Calculated properties

compound	symmetry	case	functional	remark	result
CoCu intermetallic	P6̄m2, No. 187	-	DFT-r2SCAN	-	density of states within about 0.2 eV of the Fermi energy 0.518 states/eV per atom; mean Fermi velocity ⟨vF⟩ 5.355 10⁵ m/s; spin polarization P close to the Fermi level -44.85 %; maximum atom-resolved spin moment 1.889 Bohr magnetons
Ta4ZrN5	P-6m2	-	DFT-PBEsol	-	density of states within about 0.2 eV of the Fermi energy 0.220 states/eV per atom
CuSbF₄	Cmmm, No. 65	-	SCAN	doubtful	density of states within about 0.2 eV of the Fermi energy 0.415 states/eV per atom
FePtNi intermetallic	Imm2, No. 44	constrained to the FeCoNi lattice	WC	-	density of states within about 0.2 eV of the Fermi energy 1.124 states/eV per atom; mean Fermi velocity ⟨vF⟩ 3.105 10⁵ m/s; spin polarization P close to the Fermi level 23.30 %; maximum atom-resolved spin moment 2.254 Bohr magnetons
B2 WMo	-	-	DFT-r2SCAN	-	density of states within about 0.2 eV of the Fermi energy 0.469 states/eV per atom; mean Fermi velocity ⟨vF⟩ 6.532 10⁵ m/s
Pt₄SiPb₃	Pm, No. 6	constrained to the Pt₄SiGe₃ lattice	TPSS	-	density of states within about 0.2 eV of the Fermi energy 0.211 states/eV per atom
MoReTe₄ (molybdenum rhenium telluride)	P6̄m2, No. 187	-	PW91	-	density of states within about 0.2 eV of the Fermi energy 0.532 states/eV per atom; spin polarization P close to the Fermi level 35.39 %; maximum atom-resolved spin moment 0.651 Bohr magnetons
TaNb2VN4	R3m	-	LAK	-	density of states within about 0.2 eV of the Fermi energy 0.579 states/eV per atom